V2SrO5 in Pmmn / harmonic phonons (r2SCAN+U, with PBEsol+U's Born charges) / RMS displacement of O along one axis at 298 K (r2SCAN+U): 0.092 Å / O phonon band center from r2SCAN+U: 437 cm⁻¹